Simulation summary

According to LAK, RuCrZrV (P4mm) (on the lattice of TaZrCrRu) (remark: doubtful) has a density of states within about 0.2 eV of the Fermi level of 0.807 states/eV per atom, a mean Fermi velocity of 2.571 10⁵ m/s, a spin polarisation near the Fermi level of -76.01 % and a largest spin moment on one atom of 2.528 μB. At the r²SCAN level, TiMo6Ga (Amm2) (remark: doubtful: the average over energy may be far from the value at the Fermi level itself, and can even change the other way) shows a density of states within about 0.2 eV of the Fermi level of 0.790 states/eV per atom. At the vdW-DF-cx level, Lu6Al2O (Fm-3m) shows a density of states within about 0.2 eV of the Fermi level of 0.797 states/eV per atom. At the HISS level, In2K (Imma) shows a density of states within about 0.2 eV of the Fermi level of 0.518 states/eV per atom. According to WC, Al3Rh2Ir (Cmmm) has a density of states within about 0.2 eV of the Fermi level of 0.331 states/eV per atom. At the GGA-PBEsol level, PdCoAs (F-43m) (on the lattice of RuPdAs) shows a density of states within about 0.2 eV of the Fermi level of 0.888 states/eV per atom, a mean Fermi velocity of 2.910 10⁵ m/s and a largest spin moment on one atom of 0.050 μB. At the r2SCAN+SOC level, NiMoTi2 (P4/mmm) shows a density of states within about 0.2 eV of the Fermi level of 0.888 states/eV per atom and a mean Fermi velocity of 3.108 10⁵ m/s. According to r²SCAN, Zn3La (Pmmn) (on the lattice of LaAl3) has a density of states within about 0.2 eV of the Fermi level of 0.756 states/eV per atom. At the r2SCAN+SOC level, ScRh2In (Fm-3m) shows a density of states within about 0.2 eV of the Fermi level of 0.217 states/eV per atom and a mean Fermi velocity of 4.778 10⁵ m/s. According to HISS, TaSi2 (P4/nmm) (on the lattice of TaGe2) has a density of states within about 0.2 eV of the Fermi level of 0.312 states/eV per atom. According to GGA-PBEsol, GaAgZr (I4mm) has a density of states within about 0.2 eV of the Fermi level of 0.415 states/eV per atom, a mean Fermi velocity of 5.071 10⁵ m/s, a shear modulus (Hill average) of 50.59 GPa, a Young's modulus (Hill average) of 132.7 GPa, an elastic constant C11 of 165.0 GPa and an elastic constant C12 of 91.96 GPa. According to r2SCAN-L, Al4NbZr (F-43m) has a density of states within about 0.2 eV of the Fermi level of 0.394 states/eV per atom.